Computed values

| crystal | symmetry | method | result |
|---|---|---|---|
| otavite (cadmium carbonate) | No. 167 | r2SCAN | abs(C_Q) for O 7.49 MHz; max. NQR freq. (O) 1.99 MHz |
| RbHgI | No. 129 | r²SCAN+rVV10 | abs(C_Q) for I 16.9 MHz; max. NQR freq. (I) 5.06 MHz |